First-principles data

DFT (r2SCAN) gives InIrCe (space group #189) a n(Ce 5d) per atom summed over filled states of 2.4, a centre of gravity of the occupied Ce 5d states with respect to the Fermi energy of -2.53 eV, a n(Ce 4f) per atom summed over filled states of 1.1, a centre of gravity of the occupied Ce 4f states with respect to the Fermi energy of -0.74 eV, a n(Ir 5d) per atom summed over filled states of 8.0 and a centre of gravity of the occupied Ir 5d states with respect to the Fermi energy of -2.44 eV.
DFT (r2SCAN) gives Zn₃V₂O₁₈P₄ (space group #42) a n(O 2p) per atom summed over filled states of 5.0 and a normalized first moment of the occupied O 2p projected density of states about the VBM of -2.99 eV.
DFT (r2SCAN) gives Ti₆Sb₂P (space group #189) a n(P 3p) per atom summed over filled states of 3.8 and a centre of gravity of the occupied P 3p states with respect to the Fermi energy of -4.70 eV.
DFT (r2SCAN) gives Ti₅As₃N (space group #193) a n(Ti 3d) per atom summed over filled states of 2.9, a centre of gravity of the occupied Ti 3d states with respect to the Fermi energy of -2.33 eV, a n(As 4s) per atom summed over filled states of 1.5, a centre of gravity of the occupied As 4s states with respect to the Fermi energy of -12.38 eV, a n(As 4p) per atom summed over filled states of 3.7 and a centre of gravity of the occupied As 4p states with respect to the Fermi energy of -4.51 eV.
r2SCAN+U predicts that Np₃PbRb₄O₁₂ (space group #229) has a n(Rb 4p) per atom summed over filled states of 5.9, a normalized first moment of the occupied Rb 4p projected density of states about the VBM of -9.26 eV, a n(Pb 6s) per atom summed over filled states of 1.8, a normalized first moment of the occupied Pb 6s projected density of states about the VBM of -5.48 eV, a n(Pb 6p) per atom summed over filled states of 0.9 and a normalized first moment of the occupied Pb 6p projected density of states about the VBM of -3.64 eV.
DFT (r2SCAN) predicts that ZnMn₂C (space group #194) has a n(Mn 3d) per atom summed over filled states of 5.7, a centre of gravity of the occupied Mn 3d states with respect to the Fermi energy of -2.74 eV, a n(Zn 3d) per atom summed over filled states of 10, a centre of gravity of the occupied Zn 3d states with respect to the Fermi energy of -7.17 eV, a n(C 2p) per atom summed over filled states of 3.5 and a centre of gravity of the occupied C 2p states with respect to the Fermi energy of -5.12 eV.
DFT (r2SCAN) predicts that antiperovskite InTi₃C (space group #221) has a n(C 2p) per atom summed over filled states of 3.4 and a centre of gravity of the occupied C 2p states with respect to the Fermi energy of -3.81 eV.
r2SCAN+rVV10 predicts that GeSb3Te6 (space group P21/m) has a n(Ge 4s) per atom summed over filled states of 1.8, a centre of gravity of the occupied Ge 4s states with respect to the Fermi energy of -7.14 eV, a n(Ge 4p) per atom summed over filled states of 2.2, a n(Sb 5s) per atom summed over filled states of 1.9, a centre of gravity of the occupied Sb 5s states with respect to the Fermi energy of -8.88 eV and a n(Sb 5p) per atom summed over filled states of 2.8.
r2SCAN+rVV10 predicts that TlLi₂RbBr₆ (space group #146) has a n(Rb 4p) per atom summed over filled states of 6.0, a normalized first moment of the occupied Rb 4p projected density of states about the VBM of -8.94 eV, a n(Tl 6s) per atom summed over filled states of 1.2, a normalized first moment of the occupied Tl 6s projected density of states about the VBM of -5.31 eV, a n(Tl 6p) per atom summed over filled states of 1.4 and a n(Br 4p) per atom summed over filled states of 5.5.
r2SCAN+rVV10 gives C₁₄H₁₂BNO₈ (space group #2) a n(O 2p) per atom summed over filled states of 4.8, a normalized first moment of the occupied O 2p projected density of states about the VBM of -3.15 eV, a n(N 2p) per atom summed over filled states of 3.5 and a normalized first moment of the occupied N 2p projected density of states about the VBM of -5.91 eV.
r2SCAN+rVV10 predicts that C₁₈H₂₀O₂ (space group #2) has a n(C 2p) per atom summed over filled states of 2.9, a normalized first moment of the occupied C 2p projected density of states about the VBM of -4.78 eV, a n(H 1s) per atom summed over filled states of 0.7, a normalized first moment of the occupied H 1s projected density of states about the VBM of -5.59 eV, a n(O 2p) per atom summed over filled states of 4.7 and a normalized first moment of the occupied O 2p projected density of states about the VBM of -5.30 eV.
DFT (r2SCAN) predicts that BiSc₂N (space group #129) has a n(N 2p) per atom summed over filled states of 4.2 and a centre of gravity of the occupied N 2p states with respect to the Fermi energy of -4.02 eV.
r2SCAN+U predicts that PtCu₂Ba₂O₆ (space group #8) has a n(Ba 5p) per atom summed over filled states of 5.9, a normalized first moment of the occupied Ba 5p projected density of states about the VBM of -11.66 eV, a n(Cu 3d) per atom summed over filled states of 9.3, a normalized first moment of the occupied Cu 3d projected density of states about the VBM of -3.89 eV, a n(Pt 5d) per atom summed over filled states of 7.5 and a normalized first moment of the occupied Pt 5d projected density of states about the VBM of -3.86 eV.
DFT (r2SCAN) gives Hf2CoRhBi2 (space group Pm) a n(Hf 5d) per atom summed over filled states of 3.0, a normalized first moment of the occupied Hf 5d projected density of states about the VBM of -2.31 eV, a n(Co 3d) per atom summed over filled states of 8.1, a normalized first moment of the occupied Co 3d projected density of states about the VBM of -1.46 eV, a n(Rh 4d) per atom summed over filled states of 8.4 and a normalized first moment of the occupied Rh 4d projected density of states about the VBM of -2.88 eV.
DFT (r2SCAN) predicts that ZrAuB (space group Cmcm) has a n(Zr 4d) per atom summed over filled states of 3.0, a centre of gravity of the occupied Zr 4d states with respect to the Fermi energy of -2.89 eV, a n(Au 5d) per atom summed over filled states of 9.6, a centre of gravity of the occupied Au 5d states with respect to the Fermi energy of -5.16 eV, a n(B 2p) per atom summed over filled states of 2.6 and a centre of gravity of the occupied B 2p states with respect to the Fermi energy of -3.95 eV.
DFT (r2SCAN) predicts that ZnRh₄Zr₃ (space group #166) has a n(Zr 4d) per atom summed over filled states of 2.9, a centre of gravity of the occupied Zr 4d states with respect to the Fermi energy of -3.31 eV, a n(Rh 4d) per atom summed over filled states of 8.4, a centre of gravity of the occupied Rh 4d states with respect to the Fermi energy of -3.23 eV, a n(Zn 3d) per atom summed over filled states of 10 and a centre of gravity of the occupied Zn 3d states with respect to the Fermi energy of -7.45 eV.
DFT (r2SCAN) predicts that MgB₇ (magnesium heptaboride) (space group #74) has a n(B 2p) per atom summed over filled states of 2.5 and a normalized first moment of the occupied B 2p projected density of states about the VBM of -4.73 eV.
DFT (r2SCAN) predicts that Lu4C7 (space group P21/c) has a n(Lu 5d) per atom summed over filled states of 1.8, a centre of gravity of the occupied Lu 5d states with respect to the Fermi energy of -3.78 eV, a n(Lu 4f) per atom summed over filled states of 14, a centre of gravity of the occupied Lu 4f states with respect to the Fermi energy of -4.22 eV, a n(C 2p) per atom summed over filled states of 3.2 and a centre of gravity of the occupied C 2p states with respect to the Fermi energy of -4.33 eV.
r2SCAN+U predicts that MoInMgO₄ (space group #74) has a n(O 2p) per atom summed over filled states of 5.1 and a normalized first moment of the occupied O 2p projected density of states about the VBM of -3.38 eV.
DFT (r2SCAN) gives In₃ScLa₂ (space group #123) a n(La 5d) per atom summed over filled states of 2.2, a centre of gravity of the occupied La 5d states with respect to the Fermi energy of -1.75 eV, a n(La 4f) per atom summed over filled states of 0.1, a centre of gravity of the occupied La 4f states with respect to the Fermi energy of -1.03 eV, a n(Sc 3d) per atom summed over filled states of 1.8 and a centre of gravity of the occupied Sc 3d states with respect to the Fermi energy of -1.63 eV.
r2SCAN+rVV10 gives IrNiSe₄ (space group #12) a n(Ni 3d) per atom summed over filled states of 8.6, a centre of gravity of the occupied Ni 3d states with respect to the Fermi energy of -2.60 eV, a n(Ir 5d) per atom summed over filled states of 7.6, a centre of gravity of the occupied Ir 5d states with respect to the Fermi energy of -2.87 eV, a n(Se 4p) per atom summed over filled states of 4.3 and a centre of gravity of the occupied Se 4p states with respect to the Fermi energy of -3.63 eV.
r2SCAN+rVV10 predicts that ScNa₃I₄Br₂ (space group #5) has a n(Sc 3d) per atom summed over filled states of 1.6, a n(I 5p) per atom summed over filled states of 5.5, a normalized first moment of the occupied I 5p projected density of states about the VBM of -1.21 eV, a n(Br 4p) per atom summed over filled states of 5.6 and a normalized first moment of the occupied Br 4p projected density of states about the VBM of -2.13 eV.
DFT (r2SCAN) gives Bi₂CoSc₅ (space group #55) a n(Sc 3d) per atom summed over filled states of 1.9, a centre of gravity of the occupied Sc 3d states with respect to the Fermi energy of -1.70 eV, a n(Co 3d) per atom summed over filled states of 7.9, a centre of gravity of the occupied Co 3d states with respect to the Fermi energy of -2.02 eV, a n(Bi 6s) per atom summed over filled states of 1.7 and a centre of gravity of the occupied Bi 6s states with respect to the Fermi energy of -11.69 eV.
r2SCAN+rVV10 gives SrLiSeCl (space group #166) a n(Se 4p) per atom summed over filled states of 5.4, a normalized first moment of the occupied Se 4p projected density of states about the VBM of -0.92 eV, a n(Cl 3p) per atom summed over filled states of 5.8 and a normalized first moment of the occupied Cl 3p projected density of states about the VBM of -2.86 eV.
DFT (r2SCAN) predicts that Rh₅Nb₂Ta (space group #55) has a n(Ta 5d) per atom summed over filled states of 3.7, a centre of gravity of the occupied Ta 5d states with respect to the Fermi energy of -3.09 eV, a n(Nb 4d) per atom summed over filled states of 4.0, a centre of gravity of the occupied Nb 4d states with respect to the Fermi energy of -3.28 eV, a n(Rh 4d) per atom summed over filled states of 8.2 and a centre of gravity of the occupied Rh 4d states with respect to the Fermi energy of -3.28 eV.
DFT (r2SCAN) predicts that V₂Bi₄O₁₁ (space group #8) has a n(Bi 6s) per atom summed over filled states of 1.8, a normalized first moment of the occupied Bi 6s projected density of states about the VBM of -8.06 eV, a n(Bi 6p) per atom summed over filled states of 1.3, a normalized first moment of the occupied Bi 6p projected density of states about the VBM of -3.42 eV, a n(V 3d) per atom summed over filled states of 2.9 and a normalized first moment of the occupied V 3d projected density of states about the VBM of -3.61 eV.
r2SCAN+U gives SrLaFeRuO6 (space group Pc) a n(Ru 4d) per atom summed over filled states of 5.9, a normalized first moment of the occupied Ru 4d projected density of states about the VBM of -3.98 eV, a n(O 2p) per atom summed over filled states of 5.0 and a normalized first moment of the occupied O 2p projected density of states about the VBM of -4.02 eV.
r2SCAN+rVV10 gives C₁₁H₁₅N₃OS (space group #2) a n(C 2p) per atom summed over filled states of 2.7, a normalized first moment of the occupied C 2p projected density of states about the VBM of -4.56 eV, a n(H 1s) per atom summed over filled states of 0.7, a normalized first moment of the occupied H 1s projected density of states about the VBM of -4.63 eV, a n(O 2p) per atom summed over filled states of 4.7 and a normalized first moment of the occupied O 2p projected density of states about the VBM of -3.25 eV.
DFT (r2SCAN) predicts that La2Pt3InSn4 (space group P-4m2) has a n(La 5d) per atom summed over filled states of 2.1, a centre of gravity of the occupied La 5d states with respect to the Fermi energy of -2.46 eV, a n(La 4f) per atom summed over filled states of 0.2, a centre of gravity of the occupied La 4f states with respect to the Fermi energy of -1.64 eV, a n(Pt 5d) per atom summed over filled states of 9.1 and a centre of gravity of the occupied Pt 5d states with respect to the Fermi energy of -3.60 eV.
r2SCAN+U+rVV10 gives NaCo₂(SO₃)₂(OH)·H₂O (space group #2) a n(Co 3d) per atom summed over filled states of 7.2, a normalized first moment of the occupied Co 3d projected density of states about the VBM of -2.51 eV, a n(H 1s) per atom summed over filled states of 0.3, a normalized first moment of the occupied H 1s projected density of states about the VBM of -7.75 eV, a n(S 3p) per atom summed over filled states of 2.1 and a normalized first moment of the occupied S 3p projected density of states about the VBM of -5.63 eV.
r2SCAN+rVV10 gives C₁₅H₁₂N₆OPbS₂ (space group #2) a n(S 3p) per atom summed over filled states of 4.3 and a normalized first moment of the occupied S 3p projected density of states about the VBM of -1.70 eV.
DFT (r2SCAN) gives Ga₃Zn₄PtLa₂ (space group #115) a n(Zn 3d) per atom summed over filled states of 9.9, a centre of gravity of the occupied Zn 3d states with respect to the Fermi energy of -7.44 eV, a n(Ga 4s) per atom summed over filled states of 1.4, a centre of gravity of the occupied Ga 4s states with respect to the Fermi energy of -6.51 eV, a n(Ga 4p) per atom summed over filled states of 2.9 and a centre of gravity of the occupied Ga 4p states with respect to the Fermi energy of -2.48 eV.